With PET-OMat-S (machine-learned potential), we obtain for PdBiSn (R3m) a lowest optical phonon at the zone centre (negative if imaginary) of 57.88 cm⁻¹. With SevenNet-0 (machine-learned potential), we obtain for Ag3ReF7 (Cm) a lowest optical phonon at the zone centre (negative if imaginary) of 35.22 cm⁻¹. With MACE-MPA-0 (machine-learned potential), we obtain for Fe6CGe2 (P-62m) a lowest optical phonon at the zone centre (negative if imaginary) of 66.92 cm⁻¹. Calculations on Cr5Co3 (Cmmm) with MACE-MPA-0 (machine-learned potential) yield a lowest optical phonon at the zone centre (negative if imaginary) of 99.29 cm⁻¹. With PBEsol, we obtain for Rb4MoS4 (P-43m) a lowest optical phonon at the zone centre (negative if imaginary) of 33.53 cm⁻¹. With SevenNet-0 (machine-learned potential), we obtain for Mn3Ni2 (P4/mmm) a lowest optical phonon at the zone centre (negative if imaginary) of 63.43 cm⁻¹. Calculations on a 2D form of C3NH5Cl with PBEsol yield a lowest optical phonon at the zone centre (negative if imaginary) of 17.87 cm⁻¹. With PET-OMAD-S (machine-learned potential), we obtain for BaAgSn6 (P4/mmm) a lowest optical phonon at the zone centre (negative if imaginary) of 32.11 cm⁻¹. Calculations on Ag7In (Fmmm) with PBEsol yield a lowest optical phonon at the zone centre (negative if imaginary) of 72.06 cm⁻¹. With PET-OMat-S (machine-learned potential), we obtain for Hf3Nb2O10 (R-3m) a lowest optical phonon at the zone centre (negative if imaginary) of 72.61 cm⁻¹. Calculations on Ti8Ru3Pd (P4/mmm) with PBEsol yield a lowest optical phonon at the zone centre (negative if imaginary) of 57.20 cm⁻¹. Calculations on ZnHgSSe (P3m1) (under biaxial strain of -4.5% in the (10-10) plane, other dimensions fixed) with r2SCAN yield a lowest optical phonon at the zone centre (negative if imaginary) of 20.73 cm⁻¹. Calculations on B5PAs4 (R3m) with SevenNet-l3i5 (machine-learned potential) yield a lowest optical phonon at the zone centre (negative if imaginary) of 74.97 cm⁻¹. Calculations on CuAg2N (C2/m) with MACE-MPA-0 (machine-learned potential) yield a lowest optical phonon at the zone centre (negative if imaginary) of 62.55 cm⁻¹. With SevenNet-l3i5 (machine-learned potential), we obtain for BaFe2Ga5 (Immm) (remark: doubtful: it relaxed to a cell whose proportions differ from the given one's by over 8%) a lowest optical phonon at the zone centre (negative if imaginary) of -55.23 cm⁻¹. Calculations on Hf3ZrO8 (Amm2) (+3% (001) biaxial strain) with PBEsol yield a lowest optical phonon at the zone centre (negative if imaginary) of -70.31 cm⁻¹, a mean electronic relative permittivity of 5.331 and a long-wavelength refractive index (mean over directions) of 2.309. Calculations on Pb2HFBr2 (P-4m2) with PBEsol (remark: doubtful: it relaxed to a cell whose proportions differ from the given one's by over 8%) yield a lowest optical phonon at the zone centre (negative if imaginary) of -44.15 cm⁻¹, a mean electronic relative permittivity of 7.084 and a long-wavelength refractive index (mean over directions) of 2.662. With PET-OMat-S (machine-learned potential), we obtain for Pd3Ni3Ge2Si2 (Cm) a lowest optical phonon at the zone centre (negative if imaginary) of 49.18 cm⁻¹. Calculations on Ca2SnSe4 (Cmmm) with PBEsol yield a lowest optical phonon at the zone centre (negative if imaginary) of 58.57 cm⁻¹, an onset of strong absorption (10 per μm) of 2.018 eV, a reflectance at 589 nm of 25.34 %, a refractive index at 589 nm of 2.928, an extinction coefficient at 589 nm of 0.506 and a refractive index at 193 nm of 1.645. Calculations on C10H6O6 (C2/c) (at 0.5 GPa) with r2SCAN+D3(BJ) yield a lowest optical phonon at the zone centre (negative if imaginary) of 57.48 cm⁻¹. With MACE-MPA-0 (machine-learned potential), we obtain for Ir7Ag (Fm-3m) a lowest optical phonon at the zone centre (negative if imaginary) of 69.49 cm⁻¹. Calculations on Ta3Co2Cu (P4/mmm) with PBEsol yield a lowest optical phonon at the zone centre (negative if imaginary) of 75.79 cm⁻¹. With MACE-MPA-0 (machine-learned potential), we obtain for Ag4CuCl5 (R3m) a lowest optical phonon at the zone centre (negative if imaginary) of 11.59 cm⁻¹. With PBEsol, we obtain for Ga4Al3N4As3 (Imm2) a lowest optical phonon at the zone centre (negative if imaginary) of 48.72 cm⁻¹.